Simulation summary

| compound | symmetry | theory | remark | minimum optical phonon frequency ω_min at the Γ point (imaginary modes negative) [cm⁻¹] |
|---|---|---|---|---|
| tetragonal YMn2Al2 | #139 | MACE-MPA-0 (machine-learned potential) | not the ground state | 86.89 |